Computed values

compound & space group & system & theory & remark & result \\
\hline
Ca$_2$Ge$_3$O$_8$ & C2/m & Li-on-Ca substitution & r2SCAN with HSE06 band edges & further charges may be stable & 300 K emission peak width (FWHM) for capture of a CBM electron by the 0 charge state 0.74 eV \\
Mg$_3$V$_2$O$_8$ & R$\bar{3}$m & interstitial H & r2SCAN with HSE06 band edges & - & free-to-bound emission linewidth at room temperature (hole capture in charge state 0) 0.73 eV \\